- thortveitite-type YPS: derived from first-order quasi-harmonic phonons in HSE06 (with r2SCAN's k-mesh correction) absolute deviation from 5 × 10⁻⁶/K of the average CLTE between 300 and 1000 K, calculated with HSE06 1.7 ppm/K
- HfO2 [Pbca]: derived from first-order quasi-harmonic phonons in HSE06 (with r2SCAN's k-mesh correction) absolute deviation from 5 × 10⁻⁶/K of the average CLTE between 300 and 1000 K, calculated with HSE06 1.5 ppm/K